Simulation summary

formula; symmetry; functional; remark; result
Pt7Zn12; Pbam; optB88-vdW//rev-vdW-DF2; not checked against measurements; ΔHf(298 K), harmonic approximation -0.484 eV atom⁻¹
Ti7Br16; Pnnm; r2SCAN+rVV10//rev-vdW-DF2; "not checked against measurements; has imaginary modes; open d shells are described poorly without a U"; harmonic-phonon reaction enthalpy for formation from solid Ti and Br2 gas (298 K, 1 bar) -1.603 eV atom⁻¹
tungsten(II) iodide; Cmce; rev-vdW-DF2; not checked against measurements; harmonic-phonon reaction enthalpy for formation from solid W and I2 gas (298 K, 1 bar) -0.415 eV atom⁻¹
tetragonal titanium(II) hydride; -; r2SCAN+rVV10//rev-vdW-DF2; not checked against measurements; harmonic-phonon reaction enthalpy for formation from solid Ti and H2 gas (298 K, 1 bar) -0.539 eV atom⁻¹
C14 Al2Hf; -; rev-vdW-DF2; -; ΔHf(298 K), harmonic approximation -0.435 eV atom⁻¹
cobaltous iodide; C2/m; optB88-vdW//rev-vdW-DF2; "not checked against measurements; open d shells are described poorly without a U"; harmonic-phonon reaction enthalpy for formation from solid Co and I2 gas (298 K, 1 bar) -0.338 eV atom⁻¹
beta-tantalum hemihydride; C222; optB88-vdW//rev-vdW-DF2; not checked against measurements; harmonic-phonon reaction enthalpy for formation from solid Ta and H2 gas (298 K, 1 bar) -0.123 eV atom⁻¹
antifluorite diiridium phosphide; -; optB88-vdW//rev-vdW-DF2; not checked against measurements; harmonic formation enthalpy at 298 K relative to solid Ir and black P -0.322 eV atom⁻¹
dichlorodioxomolybdenum(VI); Cc; rev-vdW-DF2; "not checked against measurements; has imaginary modes"; ΔfH at 298 K (harmonic) from Mo(s), O2(g) at 1 bar and Cl2(g) at 1 bar -1.579 eV atom⁻¹
FeB-type HfSi; Pnma; optB88-vdW//rev-vdW-DF2; -; ΔHf(298 K), harmonic approximation -0.726 eV atom⁻¹
NbI5; P-1; r2SCAN+rVV10//rev-vdW-DF2; "not checked against measurements; has imaginary modes"; harmonic-phonon reaction enthalpy for formation from solid Nb and I2 gas (298 K, 1 bar) -0.844 eV atom⁻¹
C14 TiZn2; -; optB88-vdW//rev-vdW-DF2; not checked against measurements; ΔHf(298 K), harmonic approximation -0.186 eV atom⁻¹
rock-salt vanadium(III) nitride; -; rev-vdW-DF2; "not checked against measurements; has imaginary modes"; harmonic-phonon reaction enthalpy for formation from solid V and N2 gas (298 K, 1 bar) -1.148 eV atom⁻¹
B2Nb3; P4/mbm; rev-vdW-DF2; not checked against measurements; ΔHf(298 K), harmonic approximation -0.672 eV atom⁻¹
NiAs-type vanadium monophosphide; P63/mmc; RPBE//rev-vdW-DF2; not checked against measurements; harmonic formation enthalpy at 298 K relative to solid V and black P -0.812 eV atom⁻¹
cobalt monoboride; Pnma; rev-vdW-DF2; not checked against measurements; ΔHf(298 K), harmonic approximation -0.411 eV atom⁻¹
B2Mo3; P4/mbm; optB88-vdW//rev-vdW-DF2; not checked against measurements; ΔHf(298 K), harmonic approximation -0.355 eV atom⁻¹
MoO2Br2; Cc; RPBE//rev-vdW-DF2; "not checked against measurements; has imaginary modes"; ΔfH at 298 K (harmonic) from Mo(s), O2(g) at 1 bar and Br2(g) at 1 bar -1.218 eV atom⁻¹
zirconium(II) bromide; R-3; rev-vdW-DF2; "not checked against measurements; has imaginary modes; open d shells are described poorly without a U"; harmonic-phonon reaction enthalpy for formation from solid Zr and Br2 gas (298 K, 1 bar) -1.465 eV atom⁻¹
Ir2Si; Pnma; rev-vdW-DF2; -; ΔHf(298 K), harmonic approximation -0.437 eV atom⁻¹
V8O; P42/mnm; RPBE//rev-vdW-DF2; "not checked against measurements; open d shells are described poorly without a U"; harmonic-phonon reaction enthalpy for formation from solid V and O2 gas (298 K, 1 bar) -0.436 eV atom⁻¹
NPd2; Pnnm; RPBE//rev-vdW-DF2; "not checked against measurements; counts from a falsely ferromagnetic state of an element; has imaginary modes"; harmonic-phonon reaction enthalpy for formation from solid Pd and N2 gas (298 K, 1 bar) 0.727 eV atom⁻¹
tantalum(V) bromide; Pnma; RPBE//rev-vdW-DF2; not checked against measurements; harmonic-phonon reaction enthalpy for formation from solid Ta and Br2 gas (298 K, 1 bar) -0.899 eV atom⁻¹
vanadous chloride; C2/m; RPBE//rev-vdW-DF2; "not checked against measurements; open d shells are described poorly without a U"; harmonic-phonon reaction enthalpy for formation from solid V and Cl2 gas (298 K, 1 bar) -1.132 eV atom⁻¹
divanadium phosphide; Pnma; rev-vdW-DF2; not checked against measurements; harmonic formation enthalpy at 298 K relative to solid V and black P -0.798 eV atom⁻¹
Nb3Si2; P4/mbm; optB88-vdW//rev-vdW-DF2; -; ΔHf(298 K), harmonic approximation -0.558 eV atom⁻¹
tungstyl chloride; Pmc21; optB88-vdW//rev-vdW-DF2; "not checked against measurements; has imaginary modes"; ΔfH at 298 K (harmonic) from W(s), O2(g) at 1 bar and Cl2(g) at 1 bar -1.805 eV atom⁻¹
molybdenum dichloride; Cmce; r2SCAN+rVV10//rev-vdW-DF2; not checked against measurements; harmonic-phonon reaction enthalpy for formation from solid Mo and Cl2 gas (298 K, 1 bar) -1.184 eV atom⁻¹
wurtzite AlN; P63mc; rev-vdW-DF2; not checked against measurements; harmonic-phonon reaction enthalpy for formation from solid Al and N2 gas (298 K, 1 bar) -1.538 eV atom⁻¹
skutterudite IrP3; Im-3; r2SCAN+rVV10//rev-vdW-DF2; not checked against measurements; harmonic formation enthalpy at 298 K relative to solid Ir and black P -0.735 eV atom⁻¹
niobium diphosphide; C2/m; RPBE//rev-vdW-DF2; not checked against measurements; harmonic formation enthalpy at 298 K relative to solid Nb and black P -0.702 eV atom⁻¹
tungsten(V) oxytrichloride; P42/mnm; r2SCAN+rVV10//rev-vdW-DF2; "not checked against measurements; has imaginary modes"; ΔfH at 298 K (harmonic) from W(s), O2(g) at 1 bar and Cl2(g) at 1 bar -1.469 eV atom⁻¹